We ran r²SCAN on a freestanding [111]-oriented nanowire, 0.44 nm in diameter, of AlRu (space group Pm$\bar{3}$m, no. 221) (6 atoms per unit cell, composition Al$_{3}$Ru$_{3}$) (remark: magnetic here, unlike the bulk, perhaps spuriously) and found that its average bond length change upon relaxation from the ideal cut is -1.9 % and its maximum wire width measured from nucleus to nucleus is 2.8 Å.

We ran r²SCAN on a freestanding [010]-oriented nanowire, 1.03 nm in diameter, of PtSi (space group Pnma, no. 62) (20 atoms per unit cell, composition Pt$_{10}$Si$_{10}$) and found that its average bond length change upon relaxation from the ideal cut is -1.4 % and its maximum wire width measured from nucleus to nucleus is 9.2 Å.

When a free-standing 0.74 nm diameter [010] nanowire of IrSi (space group Pnma) (10 atoms per repeat, as Ir5Si5) is calculated with r²SCAN (remark: magnetic here, unlike the bulk, perhaps spuriously), the average bond length change upon relaxation from the ideal cut is -2.3 % and the maximum wire width measured from nucleus to nucleus is 6.6 Å.

We ran r²SCAN on a freestanding [10$\bar{1}$0]-oriented nanowire, 1.19 nm in diameter, of WC (space group P$\bar{6}$m2, no. 187) (54 atoms per unit cell, composition W$_{27}$C$_{27}$) (remark: magnetic here, unlike the bulk, perhaps spuriously) and found that its average bond length change upon relaxation from the ideal cut is -2.1 % and its maximum wire width measured from nucleus to nucleus is 11.3 Å.

When a freestanding [100]-oriented nanowire, 0.46 nm in diameter, of MoSi$_{2}$ (space group I4/mmm, no. 139) (4 atoms per unit cell, composition Mo$_{2}$Si$_{2}$) is calculated with r²SCAN (remark: magnetic here, unlike the bulk, perhaps spuriously), the average bond length change upon relaxation from the ideal cut is 2.7 % and the maximum wire width measured from nucleus to nucleus is 3.4 Å.

We ran r²SCAN on a freestanding [100]-oriented nanowire, 0.55 nm in diameter, of Al (space group Fm$\bar{3}$m, no. 225) (periodic cell containing 6 atoms) (remark: partly reconstructed from the ideal cut) and found that its average bond length change upon relaxation from the ideal cut is -0.4 % and its maximum wire width measured from nucleus to nucleus is 3.4 Å.

We ran r²SCAN on a freestanding [001]-oriented nanowire, 0.59 nm in diameter, of Mo$_{2}$N (space group I4$_{1}$/amd, no. 141) (18 atoms per unit cell, composition Mo$_{12}$N$_{6}$) and found that its average bond length change upon relaxation from the ideal cut is 1.2 % and its maximum wire width measured from nucleus to nucleus is 4.9 Å.

We ran r²SCAN on a free-standing 0.66 nm diameter [110] nanowire of NbP (space group I41md) (10 atoms per repeat, as Nb5P5) (remark: partly reconstructed from the ideal cut) and found that its average bond length change upon relaxation from the ideal cut is 4.6 % and its maximum wire width measured from nucleus to nucleus is 4.8 Å.

When a free-standing 0.98 nm diameter [111] nanowire of Ta (space group Im-3m) (12 atoms per repeat) is calculated with r²SCAN (remark: magnetic here, unlike the bulk, perhaps spuriously), the average bond length change upon relaxation from the ideal cut is -2.8 % and the maximum wire width measured from nucleus to nucleus is 7.7 Å.

We ran r²SCAN on a freestanding [110]-oriented nanowire, 1.63 nm in diameter, of CoSi$_{2}$ (space group Fm$\bar{3}$m, no. 225) (63 atoms per unit cell, composition Co$_{21}$Si$_{42}$) and found that its average bond length change upon relaxation from the ideal cut is -0.8 % and its maximum wire width measured from nucleus to nucleus is 15.4 Å.

We ran r²SCAN on a free-standing 0.97 nm diameter [110] nanowire of Ir (space group Fm-3m) (14 atoms per repeat) (remark: magnetic here, unlike the bulk, perhaps spuriously) and found that its average bond length change upon relaxation from the ideal cut is -1.8 % and its maximum wire width measured from nucleus to nucleus is 7.9 Å.

When a freestanding [2$\bar{1}$$\bar{1}$0]-oriented nanowire, 0.58 nm in diameter, of MoP (space group P$\bar{6}$m2, no. 187) (6 atoms per unit cell, composition Mo$_{3}$P$_{3}$) is calculated with r²SCAN (remark: magnetic here, unlike the bulk, perhaps spuriously), the average bond length change upon relaxation from the ideal cut is 0.5 % and the maximum wire width measured from nucleus to nucleus is 4.8 Å.